Computed values

acetylacetone (enol) adsorbed on amorphous Al2O3 with 7.2 F per nm², coverage 0.90 per nm², intact by rev-vdW-DF2//r²SCAN+rVV10 (remark: not checked against measurements; one small patch, and a learned potential made the glass; the surface is metastable, as it has a lower form) -> adsorption energy (negative if bound) -1.78 eV
PCl<sub>3</sub> on bare TiO<sub>2</sub> anatase (101), coverage 0.86 per nm², intact by RPBE-D3//r²SCAN+rVV10 (remark: not checked against measurements; at best metastable, as a reacted form is lower in r2SCAN+rVV10) -> adsorption energy (negative if bound) -0.54 eV
N2 adsorbed on Si-terminated ZrSi2(021) (axes c < a < b) by optB88-vdW//rev-vdW-DF2 (remark: the same calculation in rev-vdW-DF2 missed its lab check) -> adsorption energy (negative if bound) -0.38 eV, formation energy (against NH3(g) and H2(g)) 1.17 eV
CH<sub>3</sub>CH<sub>2</sub>CH<sub>3</sub>* on Ni(111) by optB88-vdW//rev-vdW-DF2 (remark: the same calculation in rev-vdW-DF2 missed its lab check) -> adsorption energy (negative if bound) -0.44 eV, formation energy (against CH4(g) and H2(g)) 0.90 eV
Ir(acac)(CO)2 adsorbed on Al/Ir-terminated IrAl(110), acac: acetylacetonate by r²SCAN+rVV10//rev-vdW-DF2 (remark: the same calculation in rev-vdW-DF2 missed its lab check) -> adsorption energy (negative if bound) -3.15 eV, formation energy (against Ir(s), CH4(g), H2O(g) and H2(g)) 7.86 eV
TiCl<sub>4</sub> on the wurtzite ZnO (10-10) surface, bare, coverage 0.75 per nm², intact by HSE06-D3//r²SCAN+rVV10 (remark: not checked against measurements; at best metastable, as a reacted form is lower in r2SCAN+rVV10) -> adsorption energy (negative if bound) -3.50 eV
SiF4 adsorbed on bare RuAl(110), coverage 1.00 per nm², intact by r²SCAN+rVV10 (remark: this method missed its lab check; partly dissociated, with a bond stretched by over 18%; at best metastable, as a reacted form is lower in r2SCAN+rVV10) -> adsorption energy (negative if bound) -0.51 eV
MoO2Cl2 adsorbed on hydroxylated monoclinic HfO2(001), with 7.6 bridging OH per nm², coverage 0.95 per nm², intact by rev-vdW-DF2//r²SCAN+rVV10 (remark: not checked against measurements) -> adsorption energy (negative if bound) -1.67 eV
BH<sub>2</sub>OC(CH<sub>3</sub>)(CHC(CH<sub>3</sub>)(O))* on Ir(211) by r²SCAN+rVV10//rev-vdW-DF2 (remark: the same calculation in rev-vdW-DF2 missed its lab check; a bond is so stretched that an adsorbate may be little more than its pieces; some starts fell apart, so it may be short-lived) -> adsorption energy (negative if bound) -3.25 eV, formation energy (against BH3(g), H2O(g), CH4(g) and H2(g)) 1.00 eV
H<sub>2</sub>Se adsorbed on the α-quartz SiO<sub>2</sub> (0001) surface (9.7 geminal silanols nm⁻²), coverage 0.70 per nm², intact by HSE06-D3//r²SCAN+rVV10 (remark: the same calculation in r2SCAN+rVV10 missed its lab check) -> adsorption energy (negative if bound) -0.28 eV
GaMe3 adsorbed on amorphous Si3N4 with 4.3 NH2 and 4.3 NH per nm², coverage 0.86 per nm², intact by RPBE-D3//r²SCAN+rVV10 (remark: not checked against measurements; one small patch, and a learned potential made the glass; the surface is metastable, as it has a lower form) -> adsorption energy (negative if bound) -1.10 eV
HF on a GaN(10-10) slab terminated by one OH per top Ga atom and one H per top N atom, coverage 1.01 per nm², intact by rev-vdW-DF2//r²SCAN+rVV10 (remark: not checked against measurements) -> adsorption energy (negative if bound) -0.76 eV